Calculated properties

amorphous InGaZnO$_{4}$ generated with a cooling rate of 270 K/ps, Ga atom (bonded to 5 O; to 4 O without the defect; 3.29 Å from the defect) at an O vacancy (charge +2; the missing O was bonded to 2 In, 1 Ga and 1 Zn; nearest metals In at 2.3 Å, Zn at 2.5 Å, In at 3.0 Å, Ga at 3.3 Å and Ga at 3.4 Å) by r2SCAN meta-GGA (remark: not checked against measurements; a learned potential made the glass; includes a lasting rearrangement of the glass; without the cell's charged background, about 0.2 eV higher per unit of positive charge; with the core hole its sign may differ) => initial-state Ga 1s core-level binding energy shift relative to the Ga average in the defect-free film 0.19 eV, initial-state contribution to the Ga 1s binding energy shift, referenced to the same atom with no defect present -0.04 eV